DFT results

AlCoHf [P-62m, hexagonal]; PBEsol; elastic constant C33 179.2 GPa; elastic constant C44 102.9 GPa; isotropic Poisson ratio (VRH) 0.339; longitudinal sound velocity vl (polycrystalline) 4.953 km s⁻¹; shear sound speed (polycrystalline) 2.444 km s⁻¹; elastic-constant Debye temperature TD 331.4 K
Ag5MgSr [I-4m2, tetragonal], neutral H at an interstitial site, supercell of 28 atoms; r2SCAN; density of states within about 0.4 eV of the Fermi energy 0.333 states/eV per atom